CdSnP2(100) [I-42d] with a TiN(100) [Fm-3m] overlayer
functional: r2SCAN+rVV10
remark: this method failed a lab check: work of separation
ideal work of separation: 0.802 J/m²

CaO(100) [Fm-3m] with a NbN(10-12) [P-6m2] overlayer
functional: r2SCAN+rVV10
remark: this method failed a lab check: work of separation
ideal work of separation: 1.55 J/m²

Cmcm DyCl3(001) on Cmcm Sr3Sn2O7(100)
functional: r2SCAN+rVV10
ideal work of separation: 0.255 J/m²
minimum distance across the interface d_min: 3.19 Å
interfacial dipole: 0.0773 eV

CuI(100) [F-43m] with a Li3TaO4(001) [C2/c] overlayer
functional: r2SCAN+rVV10
ideal work of separation: 0.541 J/m²
minimum distance across the interface d_min: 1.91 Å
interfacial dipole: -1.03 eV

R3c LiNbO3(11-20) on R3c LiTaO3(11-20)
functional: r2SCAN+rVV10
ideal work of separation: 3.11 J/m²
minimum distance across the interface d_min: 2.01 Å
interfacial dipole: -0.0248 eV

P63/mmc BN(0001) on Immm CsO(011)
functional: r2SCAN+rVV10
ideal work of separation: 0.233 J/m²
minimum distance across the interface d_min: 3.44 Å
interfacial dipole: 0.0744 eV

Ni(001) bonded to tetragonal zirconia-type HfO2(101)
functional: r2SCAN+rVV10
remark: this method failed a lab check: a work of adhesion's change between two substrates
ideal work of separation: 1.66 J/m²
interfacial work of adhesion (bounded above by 2γ of the metal): 1.66 J/m²
contact angle: 115 °

CaS(100) [Fm-3m] with an Al(100) [Fm-3m] overlayer, coincidence cell 2
functional: r2SCAN+rVV10
remark: this method failed a lab check: work of separation
ideal work of separation: 0.508 J/m²

Pt2B(0001) [P6_3/mmc] with a WC(11-20) [P-6m2] overlayer
functional: r2SCAN+rVV10
ideal work of separation: 4.53 J/m²
minimum distance across the interface d_min: 2.13 Å
work function difference (WC minus Pt2B): -0.690 eV

Fm-3m Pt(110) on Pm-3m CsPbF3(110)
functional: r2SCAN+rVV10
remark: this method failed a lab check: work of separation
ideal work of separation: 0.893 J/m²

Ag(111) on TiN(001) (rock salt structure)
functional: r2SCAN+rVV10
ideal work of separation: 1.40 J/m²
interfacial work of adhesion (bounded above by 2γ of the metal): 1.40 J/m²
contact angle: 82.6 °
interfacial distance: 2.75 Å

P42/mnm MgF2(100) on Pnma GaO2H(100)
functional: r2SCAN+rVV10
ideal work of separation: 1.58 J/m²
minimum distance across the interface d_min: 2.05 Å
interfacial dipole: 0.437 eV

Fm-3m NaCl(100) on R-3m SrCN2(11-20), fit 3
functional: r2SCAN+rVV10
ideal work of separation: 0.390 J/m²
minimum distance across the interface d_min: 2.40 Å
interfacial dipole: 0.417 eV

NaH(100) [Fm-3m] with a CoSi2(111) [Fm-3m] overlayer
functional: r2SCAN+rVV10
remark: this method failed a lab check: work of separation
ideal work of separation: 0.748 J/m²

AlN(10-10) [P6_3mc] with a TiSi2(010) [Cmcm] overlayer
functional: r2SCAN+rVV10
remark: this method failed a lab check: work of separation
ideal work of separation: 2.35 J/m²

BiScO3(010) [Cc] with a CdS(110) [F-43m] overlayer
functional: r2SCAN+rVV10
ideal work of separation: 0.684 J/m²
minimum distance across the interface d_min: 2.18 Å
interfacial dipole: 0.657 eV